Computed values

| compound | symmetry | system | functional | remark | result |
|---|---|---|---|---|---|
| CsRbBi2S4 (100) | C2 | t_film = 15.7 Å | DFT (r2SCAN) | - | mean nearest-neighbour distance 2.753 Å; vertical distance between the film's topmost and bottommost nuclei 14.07 Å; minimum interatomic distance 2.537 Å |
| Mn2AlO6 (10-10) | P-31m | t_film = 12.2 Å | DFT (r2SCAN) | - | density of states within about 0.2 eV of the Fermi energy 0.355 states/eV per atom; spin polarization near the Fermi level 99.97 %; maximum spin magnetic moment on a single atom 2.500 μB |
| MgIn2AlSn2 | Ibam | - | vdW-DF3-opt1 | doubtful | density of states within about 0.4 eV of the Fermi energy 0.345 states/eV per atom |
| 2H-BaNiO3 | P63/mmc | Mn substituting for Ni, 1 in 12 | r2SCAN+rVV10 | - | total magnetization of the cell 3 μB; maximum spin magnetic moment on a single atom 2.547 μB |